compound & case & theory & remark & shortest Mo-Mo bond distance [angstrom] & upper end of the Mo–Mo bond-length range [angstrom] & surface–adsorbate Mo–O bond length [angstrom] \\
\hline
bare (110)-oriented molybdenum surface & surface Mo atom (bonded to 10 Mo, and to O of the adsorbate; 0.1 Å above the adsorbate-free surface's top heavy atom; one of 2 alike) beside reacted AlMe2(OiPr) (split into C4H10AlO (on Mo) and CH3 (on Mo)), coverage 0.89 per nm² & r2SCAN+rVV10 & other products may be lower & 2.63 & 3.24 & 2.30 \\